DFT results

* non-crystalline InGaZnO4 formed by cooling at 3 kelvin per picosecond, O atom (bonded to 2 In and 1 Ga; 2.94 Å from the defect) at an O vacancy holding one H (charge +1; as H on metal; the missing O was bonded to 3 In and 1 Zn; nearest metals Zn at 2.0 Å, In at 2.0 Å, In at 2.7 Å, In at 3.1 Å and Ga at 3.3 Å): HSE06 on r²SCAN geometries (remark: such values missed their lab check; a learned potential made the glass) quadrupole coupling C_Q of ¹⁷O 5.72 MHz